1. Sr2MnMoN4 (Pmmn): r2SCAN and HSE06 frequency of the highest polar LO mode 894 cm⁻¹
2. MgCdTe2 (Cm): r2SCAN and r2SCAN+rVV10 frequency of the highest polar LO mode 279 cm⁻¹
3. Rb2Zn3S4 (Ibam): r²SCAN frequency of the highest polar LO mode 330 cm⁻¹
4. ZnMnTeO6 (P-31c): r2SCAN+U and HSE06 frequency of the highest polar LO mode 743 cm⁻¹
5. AgScSe2 (P2_12_12_1): r²SCAN frequency of the highest polar LO mode 277 cm⁻¹
6. SrPd2F8 (C2/m): r2SCAN and HSE06 frequency of the highest polar LO mode 658 cm⁻¹
7. MgS2 (Pa-3): r²SCAN frequency of the highest polar LO mode 360 cm⁻¹
8. Dy2O2(CN2) (P-3m1): r²SCAN frequency of the highest polar LO mode 2230 cm⁻¹
9. SrBiGaO5 (C2/c): r²SCAN frequency of the highest polar LO mode 722 cm⁻¹
10. NaAgO (I4/mmm): r²SCAN frequency of the highest polar LO mode 551 cm⁻¹
11. BaTa2O6 (barium metatantalate) (P-31m): r²SCAN frequency of the highest polar LO mode 702 cm⁻¹
12. Ca2ScMoO6 (P2_1/c): r2SCAN+U and HSE06 frequency of the highest polar LO mode 777 cm⁻¹
13. AlGeO3 (P-31m): r²SCAN frequency of the highest polar LO mode 855 cm⁻¹
14. PuO2 (Fm-3m): r2SCAN and HSE06 frequency of the highest polar LO mode 570 cm⁻¹ [measured: zone-centre LO phonon = 578 cm⁻¹ (1LO Raman band, Raman spectroscopy)]
15. Sr2SnIrO6 (P21/c): r2SCAN and HSE06 frequency of the highest polar LO mode 739 cm⁻¹
16. α-Ga4GeO8: r²SCAN frequency of the highest polar LO mode 812 cm⁻¹
17. CrWF6 (R-3): r2SCAN+U and HSE06 frequency of the highest polar LO mode 667 cm⁻¹
18. Cu6TaVS8 (P-4m2): r²SCAN frequency of the highest polar LO mode 459 cm⁻¹
19. double perovskite tricalcium tungstate: r²SCAN frequency of the highest polar LO mode 748 cm⁻¹
20. Ba2LaRuO6 (R-3): r2SCAN and HSE06 frequency of the highest polar LO mode 694 cm⁻¹
21. Na2PdF4 (P2_1/c): r²SCAN frequency of the highest polar LO mode 575 cm⁻¹
22. half-Heusler ZrNiSn (F-43m): r²SCAN frequency of the highest polar LO mode 256 cm⁻¹
23. Ca3YRhO6 (R-3c): r²SCAN frequency of the highest polar LO mode 638 cm⁻¹
24. defect chalcopyrite cadmium gallium telluride (I-4): r2SCAN and r2SCAN+rVV10 frequency of the highest polar LO mode 225 cm⁻¹